Computed values

Compound	Symmetry	System	Theory	Lowest optical phonon at the zone centre (negative if imaginary) [cm⁻¹]
ZrN (zirconium nitride)	P6_3/mmc	(0001) biaxial strain, ε = +0.8%	r2SCAN	170.8